formula, symmetry, case, experiment, functional, remark, result
Ti6Co3Al7, "Pmm2, no. 25", at 15 GPa, -, WC, -, average DOS within approximately ±0.4 eV of the Fermi level 0.844 states/eV per atom; maximum local spin moment 0.001 Bohr magnetons
GaAlNAs, Pmm2, +0.75% uniaxial strain along [100], -, GGA-PBE, doubtful, average DOS within approximately ±0.2 eV of the Fermi level 0.143 states/eV per atom
ordered Sn0.5Si0.5O2, "C2221, no. 20", -, -, HSE06@PBE, -, calculated direct band gap 4.859 eV
CoCuAl2, Fm-3m, on the lattice of RhCuAl2, -, GGA-PBE, -, "average DOS within approximately ±0.2 eV of the Fermi level 0.589 states/eV per atom; average v_F 5.038 10⁵ m/s; maximum local spin moment 0.000 Bohr magnetons; Drude ħω_p (rms average over x, y and z) 5.733 eV; directionally averaged resistivity–mean free path product 8.471 10⁻¹⁶ Ω m²"
Sc2AlBN4, "Cm, no. 8", -, -, AM05, doubtful, m_h* (harmonic average over directions) 0.910 mₑ
SnSSe, P-3m1, -, -, PBE+D3(BJ), -, DOS at the Fermi level 0.427 states/eV per atom
copper(II) oxide (CuO), -, "nanosheet, on the lattice of SnO", -, GGA-PBEsol, -, minimum optical phonon frequency ω_min at the Γ point (imaginary modes negative) 118.2 cm^-1
ordered Si1.5Ge0.5C, "Cmc21, no. 36", -, -, GFN1-xTB (tight binding), doubtful: it relaxed to a cell whose proportions differ from the given one's by over 8%, average DOS within approximately ±0.4 eV of the Fermi level 0.311 states/eV per atom
ZnGa2, "Fm-3m, no. 225", -, -, GGA-PBEsol, -, "ρ 6.370 g/cc; mean NN distance 2.588 Å; a-axis length 5.978 Å; ⟨d_NN⟩ (Zn site, 8-fold coordination) 2.588 Å"
Pb3ZrTi2O9, "Pmm2, no. 25", -, -, r²SCAN, doubtful, CBM effective mass 1.22 mₑ
HfNbTi2Si4, "Pmmm, no. 47", at 10 GPa, -, RPBE, -, calculated band gap E_g 0.00 eV
ordered ZnS0.5Se0.5, "P3m1, no. 156", +2% uniaxial strain along [11-20], -, SevenNet-0 (machine-learned potential), -, minimum optical phonon frequency ω_min at the Γ point (imaginary modes negative) 67.51 cm^-1
SiGeP2O, "P21, no. 4", -, -, SevenNet-l3i5 (machine-learned potential), -, "Voigt–Reuss–Hill shear modulus 21.07 GPa; E_VRH 48.87 GPa; isotropic Poisson ratio (VRH) 0.160; polycrystalline P-wave velocity 4.006 km s⁻¹; speed of sound (shear waves, polycrystal) 2.550 km s⁻¹; Debye characteristic temperature from elastic data 316.7 K"
HfZr2N3, "P-3m1, no. 164", -, -, SevenNet-l3i5 (machine-learned potential), -, "elastic stiffness c44 145.8 GPa; isotropic Poisson ratio (VRH) 0.285; polycrystalline P-wave velocity 6.687 km s⁻¹; speed of sound (shear waves, polycrystal) 3.667 km s⁻¹; Debye characteristic temperature from elastic data 530.2 K"
MoSSe, "P-6m2, no. 187", +6.75% shear strain between [11-20] and [1-100], -, PBE+rVV10L, -, strain-induced change in total energy 20.50 meV/atom; shear stress component 4.965 GPa
Sc4Al3Ru, Im-3m, -, -, GGA-PBE, -, mean atomic volume 18.6 A^3/atom
La4Y2O9, "C2/m, no. 12", -2.25% biaxial strain in the (001) plane, -, GGA-PBE, -, m_h* (harmonic average over directions) 1.610 mₑ
W4S3Se5, P3m1, -, -, PBE+D3(BJ), -, a-axis length 3.229 Å; c-axis length 25.07 Å; ρ 8.997 g/cc; mean NN distance 2.482 Å; shortest bond length from Se to its first coordination sphere 2.525 Å; maximum first-shell Se–neighbour separation r_max 2.532 Å
Na2YS2F, Cmmm, on the lattice of Na2YSe2F, -, GGA-PBEsol, -, calculated direct band gap 1.944 eV
InGa2PAs2, "P3m1, no. 156", -, -, PET-OMAD-S (machine-learned potential), -, "elastic stiffness c44 29.03 GPa; isotropic Poisson ratio (VRH) 0.280; H_V (empirical estimate) 4.888 GPa; polycrystalline P-wave velocity 4.559 km s⁻¹; speed of sound (shear waves, polycrystal) 2.520 km s⁻¹; Debye characteristic temperature from elastic data 291.4 K"
PtCoB2, Pmn21, -, -, GGA-PBE, -, calculated band gap E_g 0.00 eV
CdI2-type palladium ditelluride, -, -, -, PBE+D3(BJ), -, average DOS within approximately ±0.2 eV of the Fermi level 0.482 states/eV per atom; average v_F 6.790 10⁵ m/s
fcc nickel, -, -, "a = 3.52 Å (cubic, 300 K), density = 8.9 g/cm³ (cubic, 293 K)", GGA-PBE, -, a-axis length 3.517 Å; ρ 8.960 g/cc; mean NN distance 2.487 Å
ilmenite LN, -, "+2.4% biaxial strain in the (0001) plane, other dimensions held", -, r2SCAN+D3(BJ), -, strain-induced change in total energy 12.81 meV/atom; average in-plane stress (tensile positive) 7.529 GPa